Computed values

| crystal | symmetry | method | result |
|---|---|---|---|
| ZnInCsF6 | P312 | PBEsol | density 4.154 g/cm³; mean distance to the nearest neighbour 2.155 Å; lattice constant a 5.555 Å; lattice constant c 6.389 Å; mean distance from the In site to its 6 nearest neighbours 2.090 Å |
| Pu3Cd | P4mm | PBEsol | density 16.35 g/cm³; mean distance to the nearest neighbour 2.683 Å; lattice constant a 4.501 Å; lattice constant c 4.236 Å; mean distance from the Cd site to its 12 nearest neighbours 3.161 Å |